Crystal	System	Method	Wiberg bond index (WBI) for the Ge-Ge bond to the departing group	Intrinsic atomic orbital (IAO) charge on the Ge center [e]	net atomic charge of the leaving Ge from IAO population analysis [e]
first intermediate in the aqueous cleavage of the Ge-Ge bond of GeH(OH)2-GeH3 (a cluster model of germanium) by NH2O⁻	3 further explicit waters, etchant at 1 mol/L, associative path; at this point: adduct	ωB97M-V/SMD//B3LYP-D4	0.92	1.03	0.21